Computed values

With LDA, we obtain for cubic PTO (relaxed from Pmmm) a shear modulus (Hill average) of 105.8 GPa, a Young's modulus (Hill average) of 271.3 GPa, an energy relative to the P4mm structure of 17.44 meV/atom, a Poisson's ratio (Hill average) of 0.282 and a longitudinal speed of sound in a polycrystal of 6.366 km/s. In the lab, PbTiO3 (P4mm) shows a Young's modulus of 81 GPa (298 K). In the lab, PbTiO3 (perovskite, P4mm) shows a Poisson's ratio of 0.2 (ceramic, approximate).